Relaxed structures from a DFT study of these cases:
- interstitial B in TaSi2 (P6222)
- off-center B on Ta's site in TaSi2 (P6222)
- B on Si's site in TaSi2 (P6222)
- interstitial B next to a vacancy of Ta in TaSi2 (P6222)

They can include metastable forms and reference structures, such as a clean host or a free molecule. Learned potentials proposed many of the starting structures, and made any amorphous part.

A periodic cell (BSi162Ta80), relaxed in r2SCAN:
243
Lattice="14.3266 0 0 -7.1633 12.4072 0 0 0 19.6811" pbc="T T T"
Si 10.706 0.623 1.088
Si 1.064 0.677 1.076
Si 5.912 0.659 1.095
Ta 3.595 2.07 1.098
Ta 8.342 2.061 1.106
Si 1.224 3.445 1.099
Si 6.03 3.477 1.093
Si 3.508 4.78 1.093
Si 8.32 4.786 1.091
Ta -3.552 6.185 1.102
Ta 1.205 6.209 1.091
Ta 5.969 6.203 1.095
Si -1.136 7.621 1.096
Si 3.637 7.615 1.095
Si 8.431 7.614 1.097
Si -3.645 8.924 1.099
Si 1.142 8.926 1.096
Si 5.915 8.945 1.102
Ta -1.196 10.34 1.094
Ta 3.577 10.332 1.09
Ta -5.973 10.352 1.094
Si -3.542 11.762 1.089
Si 1.258 11.754 1.098
Si 6.046 11.823 1.127
Si 10.765 3.161 1.296
Si -1.135 4.942 1.266
Si -0.071 1.404 3.201
Ta 2.372 0.014 3.272
Si 4.776 1.314 3.283
Si 9.546 1.285 3.297
Si 12.074 2.667 3.261
Si 2.388 2.82 3.277
Si 7.165 2.824 3.287
Ta 0.023 4.118 3.333
Ta 4.781 4.137 3.276
Ta 9.55 4.133 3.302
Si 2.391 5.439 3.276
Si 7.171 5.441 3.278
Si -2.406 5.457 3.316
Si 0.006 6.967 3.294
Si 4.777 6.954 3.281
Si 9.556 6.955 3.284
Ta -2.393 8.27 3.282
Ta 2.385 8.269 3.284
Ta 7.168 8.262 3.282
Si -4.779 9.587 3.287
Si -0.005 9.586 3.282
Si 4.778 9.583 3.282
Si -2.399 11.103 3.278
Si 2.383 11.083 3.281
Si 7.16 11.082 3.292
Ta -0.005 12.402 3.283
Ta 4.766 12.383 3.321
Si 3.631 0.656 5.465
Si 8.408 0.651 5.473
Si 13.212 0.654 5.469
Ta 1.196 2.06 5.465
Ta 5.968 2.065 5.471
Ta 10.746 2.066 5.464
Si -1.261 3.478 5.485
Si 3.529 3.476 5.463
Si 8.297 3.472 5.476
Si 1.264 4.788 5.48
Si 6.029 4.791 5.467
Si 10.812 4.77 5.482
Ta -1.194 6.201 5.475
Ta 3.584 6.203 5.467
Ta 8.364 6.195 5.466
Si -3.641 7.616 5.471
Si 1.14 7.613 5.475
Si 5.911 7.614 5.467
Si -1.137 8.925 5.47
Si 3.639 8.924 5.471
Si 8.416 8.923 5.468
Ta -3.586 10.341 5.467
Ta 1.19 10.334 5.471
Ta 5.966 10.336 5.476
Si -1.256 11.748 5.47
Si 3.519 11.747 5.478
Si -6.032 11.758 5.465
Si 1.137 0.655 7.656
Si 5.91 0.653 7.656
Si 10.688 0.656 7.653
Ta -1.193 2.065 7.668
Ta 3.583 2.067 7.655
Ta 8.356 2.065 7.659
Si 1.252 3.471 7.653
Si 6.028 3.479 7.655
Si 10.802 3.471 7.66
Si -1.248 4.787 7.658
Si 3.524 4.787 7.654
Si 8.301 4.789 7.655
Ta -3.58 6.201 7.653
Ta 1.192 6.201 7.657
Ta 5.969 6.202 7.655
Si -1.138 7.617 7.657
Si 3.638 7.613 7.656
Si 8.414 7.611 7.654
Si -3.639 8.928 7.655
Si 1.136 8.925 7.658
Si 5.912 8.922 7.657
Ta -1.193 10.338 7.656
Ta 3.582 10.336 7.657
Ta 8.356 10.336 7.651
Si 1.252 11.75 7.657
Si -3.525 11.751 7.654
Si 6.026 11.754 7.653
Ta 7.164 -0.001 9.843
Si 0.003 1.307 9.843
Si 4.776 1.311 9.841
Si 9.551 1.308 9.841
Si 2.39 2.823 9.84
Si 7.163 2.824 9.841
Si 11.938 2.823 9.842
Ta 0.003 4.134 9.84
Ta 4.776 4.135 9.841
Ta 9.55 4.135 9.841
Si -2.387 5.448 9.839
Si 2.39 5.446 9.841
Si 7.163 5.445 9.84
Si 0 6.961 9.841
Si 4.775 6.958 9.841
Si 9.553 6.96 9.838
Ta -2.387 8.273 9.841
Ta 2.389 8.27 9.843
Ta 7.164 8.27 9.841
Si -4.775 9.583 9.839
Si 0.001 9.583 9.842
Si 4.777 9.581 9.842
Si -2.387 11.096 9.84
Si 2.388 11.094 9.843
Si 7.163 11.093 9.839
Ta -4.774 12.406 9.842
Ta 4.776 12.405 9.84
Si 3.64 0.655 12.027
Si 8.415 0.656 12.029
Si 13.19 0.653 12.026
Ta 1.195 2.068 12.027
Ta 5.97 2.067 12.027
Ta 10.745 2.066 12.024
Si -1.25 3.477 12.019
Si 3.524 3.481 12.028
Si 8.301 3.478 12.026
Si 1.253 4.793 12.027
Si 6.027 4.791 12.027
Si 10.801 4.795 12.023
Ta -1.193 6.205 12.023
Ta 3.581 6.204 12.028
Ta 8.356 6.206 12.022
Si -3.639 7.617 12.026
Si 1.136 7.616 12.029
Si 5.91 7.617 12.027
Si -1.136 8.929 12.027
Si 3.64 8.928 12.029
Si 8.415 8.931 12.025
Ta -3.581 10.34 12.026
Ta 1.194 10.34 12.029
Ta 5.97 10.339 12.027
Si -6.027 11.751 12.028
Si -1.251 11.752 12.029
Si 3.524 11.751 12.029
Si 1.136 0.66 14.212
Si 5.913 0.657 14.215
Si 10.692 0.654 14.216
Ta -1.19 2.07 14.206
Ta 3.583 2.067 14.213
Ta 8.363 2.071 14.218
Si 1.255 3.479 14.212
Si 6.025 3.479 14.213
Si 10.813 3.481 14.195
Si -1.245 4.785 14.19
Si 3.523 4.794 14.216
Si 8.286 4.799 14.199
Ta 1.193 6.204 14.215
Ta 5.966 6.205 14.212
Ta 10.742 6.204 14.213
Si -1.133 7.617 14.21
Si 3.639 7.617 14.215
Si 8.406 7.619 14.204
Si -3.64 8.929 14.21
Si 1.136 8.928 14.216
Si 5.908 8.931 14.213
Ta -5.969 10.341 14.216
Ta -1.193 10.34 14.215
Ta 3.582 10.342 14.216
Si -3.519 11.75 14.211
Si 1.256 11.752 14.217
Si 6.026 11.752 14.212
Ta 7.167 0.006 16.403
Si -0.003 1.286 16.398
Si 4.776 1.315 16.4
Si 9.56 1.309 16.406
Si 2.391 2.828 16.392
Si 7.159 2.823 16.4
Si 11.94 2.827 16.382
Ta -0.001 4.148 16.388
Ta 4.777 4.138 16.403
Ta 9.537 4.119 16.354
Si 7.164 5.443 16.396
Si -2.356 5.451 16.359
Si 2.388 5.452 16.405
Si -0.005 6.963 16.404
Si 4.778 6.962 16.401
Si 9.536 6.989 16.379
Ta -2.384 8.274 16.396
Ta 2.387 8.27 16.401
Ta 7.162 8.284 16.398
Si -4.772 9.592 16.399
Si 0.001 9.585 16.403
Si 4.776 9.591 16.406
Si -2.385 11.101 16.402
Si 2.388 11.094 16.405
Si 7.157 11.102 16.405
Ta -4.773 12.405 16.391
Ta 4.778 12.404 16.405
Si 10.654 5.045 18.391
Si -1.085 3.184 18.526
Si 3.642 0.655 18.588
Si 8.429 0.659 18.594
Ta 1.222 2.06 18.563
Ta 5.971 2.07 18.586
Ta 10.775 2.082 18.572
Si 3.53 3.483 18.593
Si 8.31 3.481 18.586
Si 1.251 4.778 18.593
Si 6.027 4.795 18.588
Ta -1.217 6.191 18.582
Ta 3.588 6.206 18.587
Ta 8.341 6.221 18.582
Si -3.64 7.642 18.585
Si 1.125 7.605 18.584
Si 5.909 7.629 18.591
Si -1.135 8.92 18.587
Si 3.634 8.928 18.587
Si 8.404 8.942 18.583
Ta -3.579 10.34 18.588
Ta 1.194 10.338 18.594
Ta 5.962 10.359 18.601
Si -6.013 11.75 18.582
Si -1.247 11.752 18.589
Si 3.527 11.758 18.585
Si 13.144 0.728 18.673
B 11.884 4.147 19.657
